Simulation summary

the study of a magnetic slab (r2SCAN) gives hexagonal MnFeGa (P6₃/mmc) a calculated surface band gap in the insulating spin channel of 0.00 eV.
the study of a magnetic slab (r2SCAN) predicts that ScCoNiSn (F-43m) has a calculated surface band gap in the insulating spin channel of 0.00 eV.